DFT results

According to r²SCAN, an O atom (bonded to 2 In and 2 Ga; 2.89 Å from the defect) at an O vacancy holding two H (charge +2; as one H on metal and a hydroxyl; the missing O was bonded to 3 In and 1 Zn; nearest metals In at 2.0 Å, Zn at 2.1 Å, In at 2.3 Å, In at 2.7 Å and Ga at 3.1 Å) in amorphous multicomponent oxide with In, Ga and Zn cations in a mole ratio of 4:2:3 (remark: not checked against measurements; a learned potential made the glass; without the cell's charged background, about 0.2 eV higher per unit of positive charge; with the core hole its sign may differ) has an initial-state contribution to the O 1s binding energy shift from the average over O atoms in the defect-free film of 0.33 eV and an initial-state O 1s core-level shift (CLS) from the same atom's binding energy in the pristine structure of 0.13 eV.
At the r²SCAN+rVV10 level, the reaction Ga-O + H2 → Ga-H + H-O of one molecule with one Ga-O bond in amorphous InGaZnO₄ network (at one 2.13 Å bond picked for a low transition state, with the attacked Ga bonded to 5 O, and the leaving O to 2 Zn, 1 In and 1 Ga at angles of 93°, 121° and 129° to the bond) (remark: this method missed its lab check on reaction energies; a learned potential made the glass; the search is unsure in glasses with a metal; reducing the cations instead may be far more favourable) shows an overall reaction energy from the free gas molecule and guest-free glass to the product (negative if downhill) of 0.68 eV.
At the LAK on r²SCAN geometries level, an O atom (bonded to 3 Ga; 3.52 Å from the defect) at an O vacancy holding two H (charge +2; as one H on metal and a hydroxyl; the missing O was bonded to 4 Ga; nearest metals Ga at 1.8 Å, Ga at 2.0 Å, Ga at 2.2 Å, Ga at 2.2 Å and Ga at 3.3 Å) in amorphous In-Ga oxide (In:Ga = 1:2) (remark: such values missed their lab check; a learned potential made the glass) shows a ¹⁷O QCC (C_Q) of 6.49 MHz.
According to r²SCAN+rVV10, the etch step F2(g) → F (on a further Si and a further Si) + F (on the site's neighbour Si), with the surface's Si-Si parted (the first reaction of F2 near the C-Si back bond of (*Si)2(*SiF)CF; C in place of the reacting Si atom) on silicon (100) surface in the 2×1 reconstruction with one fluorine atom at each end of every dimer (1.18 nm² surface cell) (remark: its k-points omit Γ, so the gap may be too wide) has a vacuum-referenced highest occupied eigenvalue of the slab prior to the step of -6.78 eV and a vacuum-referenced lowest unoccupied eigenvalue of the slab prior to the step of -5.40 eV.
At the PBEsol ΔSCF on r²SCAN+rVV10 geometries level, a surface Ti atom (bonded to 5 N, and to Cl of the adsorbate; 0.1 Å below the adsorbate-free surface's top heavy atom; one of 3 alike) beside the adsorbed product of the step HfCl4 → HfCl3* + Cl* on clean TiN(100) (adsorbed at an areal density of 0.86/nm²) (remark: its lab check passed, but had no case like this; the program warned about the relaxation's electronic state; its calibration, in a metal, may not carry over; the product may have lower forms) shows an E_B(Ti 2p3/2) (E_F = 0, calibrated to one experimental line) of 454.75 eV.
According to rev-vdW-DF2 on r²SCAN+rVV10 geometries, the reaction Al-O + H2O → Al-OH + H-O of one molecule with one Al-O bond in amorphous HfAl₂O₅ network (attack on the Al of one AlO4 unit, at a 1.73 Å bond selected for a low-lying TS and product, leaving O shared by 3 Al at 116° and 125° to that bond) (remark: the same calculation in r2SCAN+rVV10 missed its lab check on reaction energies; a learned potential made the glass; other bonds change too; the search is unsure in glasses with a metal; the molecule falls apart with next to no barrier; the attacked bond doesn't fully break) has an overall reaction energy from the free gas molecule and guest-free glass to the product (negative if downhill) of -0.58 eV.
At the HSE06 on r²SCAN geometries level, a Zn atom (bonded to 4 O at 1.91 to 2.09 Å) in amorphous multicomponent oxide with In, Ga and Zn cations in a mole ratio of 1:1:2 (non-defective cell, melt-quench realization 2) (remark: such values missed their lab check; a learned potential made the glass; the sign means little, as η is near 1) shows a nuclear quadrupole coupling constant C_Q of ⁶⁷Zn of 29.3 MHz.
According to r²SCAN+rVV10, the reaction Si-N + H2O → Si-OH + H-N of one molecule with one Si-N bond in SiN:H (Si-rich, amorphous, H content 13 at.%, model Si₅₂N₅₆H₁₆) (at one 1.81 Å bond picked for a low product, with the attacked Si bonded to 1 H, 2 N and 1 Si, and the leaving N to 3 Si at angles of 107° and 133° to the bond, at the transition state) (remark: the glass is a bond-switching model) has an imaginary frequency ν‡ with the rest of the glass network frozen of 978 cm-1, a distance of the departing nitrogen atom from the attacked silicon atom of 2.08 Å, a distance between the attacked Si and the O of the molecule of 1.84 Å, an interatomic distance between the reacting molecule's O and the migrating H of 1.14 Å and a distance between the leaving-group nitrogen and the transferring hydrogen of 1.39 Å.